Calculated properties

tetragonal SiO2 (silicon(IV) oxide) (space group P4_12_12, #92) (α-cristobalite structure, in shear on (010) along [100], other stresses relaxed) was studied in RPBE, where its shear stress based on instantaneous area at a shear strain γ of 42% equals 11.3 GPa, its shear stress based on instantaneous area at a shear strain γ of 45.5% equals 12.4 GPa, its shear stress based on instantaneous area at a shear strain γ of 49% equals 13.6 GPa and its shear stress based on instantaneous area at a shear strain γ of 52.5% equals 14.7 GPa.